{"compound": "Ba2 Cs2 Nb2 O10 Ti1", "space_group": "Cmce, No. 64", "method": "r²SCAN", "Wulff shape elongation": 1.23, "flatness of the Wulff polyhedron": 1.54, "dominant facet family's share of the equilibrium crystal shape (ECS) area [%]": 42, "Wulff-shape surface energy Σγ_hkl A_hkl/ΣA_hkl [J m⁻²]": 0.44, "energy of formation of a 5 nm nanocrystal [eV atom⁻¹]": -2.871, "sphericity of the equilibrium crystal shape": 0.86}
{"compound": "La1 S6 Sc4", "space_group": "Cmcm, No. 63", "method": "r²SCAN", "Wulff shape elongation": 1.1, "flatness of the Wulff polyhedron": 1.03, "dominant facet family's share of the equilibrium crystal shape (ECS) area [%]": 38, "Wulff-shape surface energy Σγ_hkl A_hkl/ΣA_hkl [J m⁻²]": 0.74, "energy of formation of a 5 nm nanocrystal [eV atom⁻¹]": -2.126, "sphericity of the equilibrium crystal shape": 0.90}
{"compound": "Hf2 K1 Se4", "space_group": "Pnma, No. 62", "method": "r2SCAN+rVV10", "Wulff shape elongation": 1.25, "flatness of the Wulff polyhedron": 1.1, "dominant facet family's share of the equilibrium crystal shape (ECS) area [%]": 32, "Wulff-shape surface energy Σγ_hkl A_hkl/ΣA_hkl [J m⁻²]": 0.59, "energy of formation of a 5 nm nanocrystal [eV atom⁻¹]": -1.412, "sphericity of the equilibrium crystal shape": 0.91}
{"compound": "Gd2 Na1 Os5 Si5", "space_group": "P4/nmm, No. 129", "method": "r²SCAN", "Wulff shape elongation": 1, "dominant facet family's share of the equilibrium crystal shape (ECS) area [%]": 82, "Wulff-shape surface energy Σγ_hkl A_hkl/ΣA_hkl [J m⁻²]": 0.60}